First-principles data

Hf$_{4}$Ga$_{2}$CN (space group P-3m1) / LDA (VWN) / computed band gap: 0.00 eV
TaNb$_{6}$In (space group Pm-3) / SevenNet-0 (machine-learned potential) / bulk modulus: 159 GPa